Simulation summary

When Zn2HgCdTe4 (space group Cm, no. 8) is calculated with HSE06, the ΔE_f is -0.51 eV atom⁻¹. When Cu2Li3O4 (space group C2/m, no. 12) is calculated with r²SCAN, the ΔE_f is -1.47 eV atom⁻¹. When RhPt2Cu2Ni3 (space group C2/m) is calculated with r²SCAN+rVV10, the ΔE_f is -0.04 eV atom⁻¹. We ran MACE-MPA-0 (machine-learned potential) on CuCo4 (space group R-3m, no. 166) and found that its ΔE_f is 0.05 eV atom⁻¹. When T-yttrium niobate is calculated with LAK (remark: doubtful: it includes the strain energy of another functional's geometry), the ΔE_f is -3.59 eV atom⁻¹. We ran r²SCAN on Pd4Cd3Ag2 (space group Immm) and found that its ΔE_f is -0.27 eV atom⁻¹. We ran LDA on Sn2Ge3SeTe4 (space group R3m, no. 160) (remark: doubtful: it includes the strain energy of another functional's geometry) and found that its ΔE_f is -0.18 eV atom⁻¹. We ran PET-OMAD-S (machine-learned potential) on YAl2In3Te6 (space group C2/m) and found that its ΔE_f is -0.49 eV atom⁻¹. When HfSc2SiO7 (space group Cm, no. 8) is calculated with HSE06, the ΔE_f is -3.43 eV atom⁻¹. We ran AM05 on Mn3Ni (space group I4/mmm) (remark: doubtful: the cell isn't fully relaxed) and found that its ΔE_f is -0.02 eV atom⁻¹. We ran r²SCAN on BiZnBa2Sb (space group Cmc21, no. 36) and found that its ΔE_f is -0.95 eV atom⁻¹. When Sn2Cd6S4Te3Se (space group Fmm2, no. 42) is calculated with PBEsol, the ΔE_f is -0.39 eV atom⁻¹. When AsSe2 (space group C2/m, no. 12) is calculated with r²SCAN+rVV10, the ΔE_f is -0.07 eV atom⁻¹. When Al3CuIn3Ge2 (space group P-62m, no. 189) is calculated with PET-OMat-S (machine-learned potential), the ΔE_f is 0.05 eV atom⁻¹. We ran SCAN on CdMg4Te5 (space group R3m, no. 160) (remark: doubtful: it includes the strain energy of another functional's geometry) and found that its ΔE_f is -0.89 eV atom⁻¹. When TaSr2BaN3 (space group Amm2, no. 38) is calculated with PBEsol, the ΔE_f is -0.96 eV atom⁻¹.